crystal & space group & method & result \\
\hline
tetragonal intermetallic MgZrBi & P4/nmm & r2SCAN+rVV10, with independent particles & film's extinction coefficient k at 193 nm 2.29; film's refractive index n at 193 nm 1.07; thickness for an optical density of 3 at 193 nm 49 nm \\
tetragonal Ag2GeMnTe4 & I-42m & r2SCAN with the gap of HSE06, with independent particles & film's extinction coefficient k at 193 nm 1.94; film's refractive index n at 193 nm 1.79 \\
Fe2Co2Ge & R-3m & r2SCAN, with independent particles & film's extinction coefficient k at 193 nm 1.84; film's refractive index n at 193 nm 1.92 \\
Zr3Co4Ge2Si2 & Immm & r2SCAN, with independent particles & film's extinction coefficient k at 193 nm 2.28; film's refractive index n at 193 nm 2.09; thickness for an optical density of 3 at 193 nm 46 nm \\